First-principles data

r2SCAN meta-GGA run on Pb2CdMgSb4 [I-4] finished: average DOS within approximately ±0.2 eV of the Fermi level = 0.040 states/eV per atom
HSE06 hybrid DFT run on CrAu2O2 [P-3m1] (remark: doubtful) finished: average DOS within approximately ±0.2 eV of the Fermi level = 0.239 states/eV per atom
N12 run on RuBaAs2 [R-3m] finished: average DOS within approximately ±0.2 eV of the Fermi level = 0.504 states/eV per atom
WC run on AlInScY [P4mm] finished: average DOS within approximately ±0.2 eV of the Fermi level = 0.530 states/eV per atom, mean Fermi speed = 3.429 10⁵ m/s
PBEsol+SOC run on LaTiO [P4/nmm] finished: average DOS within approximately ±0.2 eV of the Fermi level = 1.058 states/eV per atom, largest local magnetic moment (spin contribution) = 0.605 μB, maximum absolute m_orb over all atomic sites = 0.012 μB
HSE06 hybrid DFT run on Ru3W [I4/mmm] finished: average DOS within approximately ±0.2 eV of the Fermi level = 0.628 states/eV per atom, mean Fermi speed = 6.386 10⁵ m/s, G_VRH = 198.0 GPa, E_Hill = 500.1 GPa, elastic stiffness constant C11 = 520.4 GPa, elastic stiffness constant C12 = 274.4 GPa
HSE06 hybrid DFT run on KCO3 [R-3c] (remark: doubtful: the average over energy may be far from the value at the Fermi level itself, and can even change the other way) finished: average DOS within approximately ±0.2 eV of the Fermi level = 1.013 states/eV per atom
HSE06 hybrid DFT run on NiRh3Ca2 [R-3m] finished: average DOS within approximately ±0.2 eV of the Fermi level = 0.569 states/eV per atom, G_VRH = 55.09 GPa, E_Hill = 144.2 GPa, elastic stiffness constant C11 = 211.9 GPa, elastic stiffness constant C12 = 98.44 GPa, elastic stiffness constant C13 = 77.41 GPa
SCAN run on In4NP2As [R3m], at a pressure of 6 GPa finished: average DOS within approximately ±0.2 eV of the Fermi level = 0.066 states/eV per atom
GGA-PBEsol run on TaAg2Cu3 [P4mm] finished: average DOS within approximately ±0.2 eV of the Fermi level = 0.495 states/eV per atom, G_VRH = 47.73 GPa, E_Hill = 129.9 GPa, elastic stiffness constant C11 = 203.8 GPa, elastic stiffness constant C12 = 138.2 GPa, elastic stiffness constant C13 = 136.2 GPa
r2SCAN+rVV10 run on Cu2Ir3La [P6/mmm] finished: average DOS within approximately ±0.2 eV of the Fermi level = 0.724 states/eV per atom
optB88-vdW run on PtSnTiSe6 [P3m1], under biaxial strain of +1.2% in the (0001) plane finished: average DOS within approximately ±0.2 eV of the Fermi level = 0.281 states/eV per atom, strain-induced change in total energy = 2.641 meV/atom, avg. in-plane stress (+ = tension) = 1.494 GPa
DFT-LDA run on Cu3YB2 [P6/mmm] finished: average DOS within approximately ±0.2 eV of the Fermi level = 0.540 states/eV per atom
HSE06 hybrid DFT run on CaCuGa2Si [Imm2] finished: average DOS within approximately ±0.2 eV of the Fermi level = 0.167 states/eV per atom
MS-B86bl run on Pt5V [Cmmm] finished: average DOS within approximately ±0.2 eV of the Fermi level = 1.081 states/eV per atom, DOS spin polarization near E_F = 26.01 %, largest local magnetic moment (spin contribution) = 1.277 μB
HSE06 hybrid DFT run on PtTa [P4/mmm] finished: average DOS within approximately ±0.2 eV of the Fermi level = 0.404 states/eV per atom, mean Fermi speed = 7.869 10⁵ m/s